* Mo(N(CH3)2)4 adsorbed on Si-terminated tetragonal MoSi2(112) precovered with 15.7 Si per nm², cell cross-section 1.65 nm^2: rev-vdW-DF2 (remark: the surface itself rearranges; the layer rearranges into a lower form than its reference; an adsorbed state may be short-lived; the search may have missed a lower arrangement of the layer; the layer is metastable) minimum bond length from adsorbed-species molybdenum to surface silicon 2.66 Å, minimum bond length from adsorbed-species nitrogen to surface silicon 1.83 Å, longest intra-adsorbate Mo-N bond length 2.34 Å, longest intra-adsorbate C-N bond length 1.48 Å